First-principles data

CdIn4As4S [R3m], +1% (10-10) biaxial strain / SevenNet-0 (machine-learned potential) / volume: 29.3 Å³/atom
Si3C2Ge [P3m1] / GGA-PBEsol / volume: 12.8 Å³/atom